Simulation summary

wurtzite GaN in P63mc, Pb on Ga's site, charge 0, spin 1/2, about C3v symmetry, nucleus: Ga with 4 N at 1.93 to 1.95 Å, 6.78 Å from the atom with the most spin, mean of 6 alike
functional: PBEsol on HSE06 geometries
remark: the isotropic part lacks core polarization
isotropic ⁶⁹Ga hyperfine coupling a: 12.4 MHz
axial ⁶⁹Ga hyperfine coupling b (A∥ = a + 2b): 0.42 MHz